DFT results

DD-PBE0 on HSE06 geometries gives O on As's site next to Te on As's site in zinc-blende GaAs [F-43m] (charge +1, spin 1/2, about C1 symmetry, nucleus: As with 4 Ga at 2.44 to 2.46 Å, 2.46 Å from the atom with the most spin) (remark: this charge is never the stable one) a ⁷⁵As nuclear quadrupole coupling constant of 20.6 MHz and a net spin within the atom's Voronoi cell of 0.048 electrons.